{"formula": "In-Ga-Zn oxide (amorphous, 1:4:1 metal atomic ratio)", "case": "O atom (bonded to 3 Ga; 2.34 Å from the defect) at interstitial H (charge -1; as a hydroxyl; nearest metals Ga at 2.4 Å, Zn at 2.4 Å, Ga at 2.5 Å, Ga at 2.5 Å and In at 2.8 Å)", "xc": "LAK on r2SCAN geometries", "remark": "such values missed their lab check; a learned potential made the glass; metals trap two of the electrons, and in HSE06 such forms are almost never as stable as charge +1", "¹⁷O quadrupolar coupling constant C_Q [MHz]": 6.00}
{"formula": "MoC", "sg": "P-6m2, no. 187", "case": "platinum diffusion via vacancies, Mo sublattice, paired with V_Mo, rich limits at the elemental references or the onset of spontaneous vacancy formation, other compounds not considered", "xc": "PBEsol on r2SCAN geometries", "remark": "the same calculation in r2SCAN missed its lab check; diffusion in real samples may be far faster", "diffusion activation energy at the equilibrium vacancy concentration under Mo-rich conditions [eV]": 9.08, "diffusion activation energy at the equilibrium vacancy concentration under C-rich conditions [eV]": 8.63}
{"formula": "proton attached to O at the 180° domain boundary on (110) in tetragonal PbTiO3", "case": "strained to match SrTiO3 in a and b, defect carrying charge +1 at (0.5, 0.5, 0) in units of the non-polar parent's lattice vectors, sheet density of one defect per 91 Å² of wall", "xc": "r2SCAN+rVV10", "remark": "not checked against measurements; uncorrected for its images' field, which can attract the wall", "Ea for the wall step through the defect, easier direction [eV]": 0.045, "activation energy of the single wall step that crosses the defect, taken in the harder direction [eV]": 0.047, "highest overall energy barrier for domain-wall motion past the defect in the easier direction [eV]": 0.515, "ΔE_barrier for the DW to pass the defect, overall, harder direction [eV]": 0.516}
{"formula": "dissociation of adsorbed Mo(C6H6)2 into adsorbed Mo(C6H6) and C6H6 on the Si-terminated (112) surface of tetragonal MoSi2 carrying 19.4 Mo atoms per nm²", "case": "surface cell area 1.65 nm²", "xc": "rev-vdW-DF2", "remark": "this method missed its lab check on clean surfaces' barriers; the surface itself rearranges; an adsorbed state may be short-lived; the barrier may be far too high, as the path may not begin at the reactant's lowest pose; only an estimate, as no saddle converged", "Ea from the adsorbed reactant [eV]": 1.84}